First-principles data

amorphous Si3N4 (F: 4.3 nm⁻², NH: 4.3 nm⁻²), C atom (bonded to H and 2 C; one of 5 alike) of intact adsorbed aniline, coverage = 0.86/nm2
functional: r2SCAN+rVV10
remark: one small patch, and a learned potential made the glass; the surface is metastable, as it has a lower form
bond distance R(C–H): 1.08 Å
d_C-C: 1.39 Å
vertical offset Δz from the highest non-H atom of the pre-adsorption surface: 0.2 Å

decomposition of chemisorbed or physisorbed SiI2 to surface-bound SiI and I on Si/Ti-terminated Ti5Si3(0001)
functional: harmonic transition-state theory on RPBE//rev-vdW-DF2
remark: the program warned about an electronic state; further bonds break past the saddle
log10(k_f/s⁻¹) at 200 °C: 1.5
log10(k_f/s⁻¹) at 300 °C: 3.5
log10(k_f/s⁻¹) at 400 °C: 4.9
log10 k_b (s⁻¹ per site, unit coverages) at 300 °C: -3.7
reactive sticking coefficient at 300 °C (log10): 0.0

Dy2O3 (Ia-3), Pt interstitial
functional: HSE06
remark: a lower state may be missing; spin-orbit coupling matters here, and is left out; less sure for a partly filled d or f shell; a charge may not be stable; the host's gap may be too narrow; this method missed its lab check
E(+4/+3) - E_VBM: 1.42 eV
E_CBM - E(+4/+3): 4.04 eV
E(+3/+2) - E_VBM: 1.44 eV
E_CBM - E(+3/+2): 4.03 eV

pristine (110) surface of rutile GeO2, ordered monolayer of the amine C12H27N (R-NH2 → RNH2*, R = dodecyl), packing density 4.2 molecules/nm², 3 per supercell
functional: BEEF-vdW on rev-vdW-DF2 geometries
remark: this kind of calculation missed its lab check; sensitive to the slab's thickness; such changes were mostly too negative; not every molecule is bonded to the surface
work function change upon coating (vacuum level shift, no band bending): -2.90 eV